{"formula": "CH3CH(CH3)NC(CH3)NC(CH2)CH3* + O* -> CH3CH(CH2)NC(CH3)NC(CH2)CH3* + OH* on Cu (111)", "xc": "harmonic transition-state theory on rev-vdW-DF2", "remark": "this method missed its lab check on barriers", "log10 of the site-normalized forward rate constant in s⁻¹ at unit coverages, 200 °C": 1.8, "log10 of the site-normalized forward rate constant in s⁻¹ at unit coverages, 300 °C": 3.5, "log10 of the site-normalized forward rate constant in s⁻¹ at unit coverages, 400 °C": 4.8, "log10 of the reverse reaction rate per site in s⁻¹ at unit coverages and 300 °C": 4.3}
{"formula": "reaction Co(iPr-amd)2* → Co(CH3CH(CH2)NC(CH3)NCH(CH3)CH3)(iPr-amd)* + H* on Co(0001)", "case": "iPr-amd: N,N'-diisopropylacetamidinate", "xc": "harmonic transition-state theory on RPBE//rev-vdW-DF2", "remark": "may be bound too weakly, as this method favours another spin; the reactant is unbound in this method, so this means little", "log10 of the rate constant of the forward reaction in s⁻¹ at 200 °C": -4.3, "log10 of the rate constant of the forward reaction in s⁻¹ at 300 °C": -1.6, "log10 of the rate constant of the forward reaction in s⁻¹ at 400 °C": 0.2}
{"formula": "the reaction CCO* → C2* + O* on Rh(211)", "xc": "harmonic transition-state theory on rev-vdW-DF2", "remark": "this method missed its lab check on barriers", "log10 of the rate constant of the forward reaction in s⁻¹ at 200 °C": -7.0, "log10 of the rate constant of the forward reaction in s⁻¹ at 300 °C": -3.6, "log10 of the rate constant of the forward reaction in s⁻¹ at 400 °C": -1.3, "log10 of the reverse reaction rate per site in s⁻¹ at unit coverages and 300 °C": -2.9}
{"formula": "SiH3N(CH3)2* dissociation to SiH2N(CH3)2* and H* on the Ni/Si-terminated NiSi(111) surface with 2.6 preadsorbed Si atoms per nm²", "case": "1.16 nm² cell", "xc": "harmonic transition-state theory on r2SCAN+rVV10//rev-vdW-DF2", "remark": "the same calculation in rev-vdW-DF2 missed its lab check on clean surfaces' barriers; the saddle is mainly another motion than the bond's breaking; may be too fast, as any rise to the separated fragments isn't counted", "log10 of the rate constant of the forward reaction in s⁻¹ at 200 °C": 8.6, "log10 of the rate constant of the forward reaction in s⁻¹ at 300 °C": 9.3, "log10 of the rate constant of the forward reaction in s⁻¹ at 400 °C": 9.8, "log10 of the reactive sticking probability at 300 °C": -0.6}
{"formula": "reaction Co(EtCp)2* + H* → Co(EtCp)* + EtCpH* on Al/Co-terminated CoAl(110)", "case": "EtCpH: 1-ethylcyclopentadiene", "xc": "harmonic transition-state theory on r2SCAN+rVV10//rev-vdW-DF2", "remark": "the same calculation in rev-vdW-DF2 missed its lab check on barriers; the energy of spin polarization is rev-vdW-DF2's; may be too high, as its change with spin is borrowed; DFT didn't follow the whole path; the slab's lower magnetic state isn't used", "log10 of the site-normalized forward rate constant in s⁻¹ at unit coverages, 200 °C": -2.1, "log10 of the site-normalized forward rate constant in s⁻¹ at unit coverages, 300 °C": 0.6, "log10 of the site-normalized forward rate constant in s⁻¹ at unit coverages, 400 °C": 2.5, "log10 of the reverse reaction rate per site in s⁻¹ at unit coverages and 300 °C": -8.0}
{"formula": "the reaction CH3CH* → CH3C* + H* on Si-terminated C54-TiSi2(111)", "xc": "harmonic transition-state theory on r2SCAN+rVV10//rev-vdW-DF2", "remark": "the same calculation in rev-vdW-DF2 missed its lab check on barriers", "log10 of the rate constant of the forward reaction in s⁻¹ at 200 °C": 7.6, "log10 of the rate constant of the forward reaction in s⁻¹ at 300 °C": 8.6, "log10 of the rate constant of the forward reaction in s⁻¹ at 400 °C": 9.3, "log10 of the reverse reaction rate per site in s⁻¹ at unit coverages and 300 °C": 8.3}
{"formula": "dissociation of adsorbed NHNH into adsorbed NHN and H on Ni(111)", "xc": "harmonic transition-state theory on RPBE//rev-vdW-DF2", "log10 of the rate constant of the forward reaction in s⁻¹ at 200 °C": 4.5, "log10 of the rate constant of the forward reaction in s⁻¹ at 300 °C": 6.0, "log10 of the rate constant of the forward reaction in s⁻¹ at 400 °C": 7.2, "log10 of the reverse reaction rate per site in s⁻¹ at unit coverages and 300 °C": 1.4, "log10 of the reactive sticking probability at 300 °C": -3.4}
{"formula": "Al(CH3)Br* decomposition to AlBr* + CH3* on an Al-terminated γ-TiAl(110) slab", "xc": "harmonic transition-state theory on r2SCAN+rVV10//rev-vdW-DF2", "remark": "the same calculation in rev-vdW-DF2 missed its lab check on barriers; the slab's lower magnetic state isn't used", "log10 of the rate constant of the forward reaction in s⁻¹ at 200 °C": 7.8, "log10 of the rate constant of the forward reaction in s⁻¹ at 300 °C": 8.6, "log10 of the rate constant of the forward reaction in s⁻¹ at 400 °C": 9.1, "log10 of the reverse reaction rate per site in s⁻¹ at unit coverages and 300 °C": 11.7}
{"formula": "the reaction CH3C(CH)CH* → CH2C(CH)CH* + H* on Si-terminated hexagonal MoSi2(10-11)", "xc": "harmonic transition-state theory on r2SCAN+rVV10//rev-vdW-DF2", "remark": "the same calculation in rev-vdW-DF2 missed its lab check on barriers", "log10 of the rate constant of the forward reaction in s⁻¹ at 200 °C": 1.6, "log10 of the rate constant of the forward reaction in s⁻¹ at 300 °C": 3.5, "log10 of the rate constant of the forward reaction in s⁻¹ at 400 °C": 4.9, "log10 of the reverse reaction rate per site in s⁻¹ at unit coverages and 300 °C": 4.9}
{"formula": "the reaction Rh(CH3)(PF3)2* + H* → Rh(PF3)2* + CH4* on Al/Rh-terminated RhAl(110)", "xc": "harmonic transition-state theory on optB88-vdW//rev-vdW-DF2", "remark": "the same calculation in rev-vdW-DF2 missed its lab check on barriers", "log10 of the site-normalized forward rate constant in s⁻¹ at unit coverages, 200 °C": 8.4, "log10 of the site-normalized forward rate constant in s⁻¹ at unit coverages, 300 °C": 9.2, "log10 of the site-normalized forward rate constant in s⁻¹ at unit coverages, 400 °C": 9.9, "log10 of the reverse reaction rate per site in s⁻¹ at unit coverages and 300 °C": -0.3}
{"formula": "reaction NH3* → NH2* + H* on Ru(0001) precovered with 2.0 tmm per nm²", "case": "1.02 nm² cell, tmm: trimethylenemethane", "xc": "harmonic transition-state theory on optB88-vdW//rev-vdW-DF2", "remark": "the same calculation in rev-vdW-DF2 missed its lab check on clean surfaces' barriers", "log10 of the rate constant of the forward reaction in s⁻¹ at 200 °C": 2.0, "log10 of the rate constant of the forward reaction in s⁻¹ at 300 °C": 3.8, "log10 of the rate constant of the forward reaction in s⁻¹ at 400 °C": 5.1, "log10 of the reverse reaction rate per site in s⁻¹ at unit coverages and 300 °C": 0.6}
{"formula": "Ta(NH3)Cl2* dissociation into TaCl2* + NH3* on the nitrogen-terminated (10-11) surface of ε-TaN", "xc": "harmonic transition-state theory on RPBE//rev-vdW-DF2", "remark": "the barrier may be too low, as DFT didn't follow the whole path", "log10 of the rate constant of the forward reaction in s⁻¹ at 200 °C": 7.5, "log10 of the rate constant of the forward reaction in s⁻¹ at 300 °C": 8.3, "log10 of the rate constant of the forward reaction in s⁻¹ at 400 °C": 8.9, "log10 of the reverse reaction rate per site in s⁻¹ at unit coverages and 300 °C": 3.6}